DFT results

Ca₆P₂N in P2₁/c, No. 14 by r2SCAN+rVV10 -> mean atomic volume 25.1 Å^3/atom
K₂MoOCl₅ in Pnma, No. 62 by r2SCAN+U+rVV10 -> electric field gradient (EFG) Vzz at potassium nuclei 0.77 ×10²¹ V/m², electric field gradient asymmetry η at the potassium nucleus 0.48, magnitude of the K quadrupole coupling constant 1.12 MHz, highest K NQR frequency 0.580 MHz, electric field gradient (EFG) Vzz at molybdenum nuclei -1.15 ×10²¹ V/m², electric field gradient asymmetry η at the molybdenum nucleus 0.83